First-principles data

1. tricalcium tungstate (Ca3WO6) (space group R-3): r2SCAN+rVV10, without spin-orbit coupling, averaged at 300 K, over all directions mean hole mass 5.13 mₑ
2. Mn4O9Ta2 (space group P-3c1): r2SCAN+U, without spin-orbit coupling, averaged at 300 K, over all directions mean hole mass 7.20 mₑ
3. hafnium carbodiimide (Hf(CN2)2) (space group Pbcn): r2SCAN, averaged at 300 K, over all directions mean hole mass 1.27 mₑ
4. Bi2Ca4O (space group I4/mmm): r2SCAN+rVV10, without spin-orbit coupling, averaged at 300 K, over all directions mean hole mass 0.38 mₑ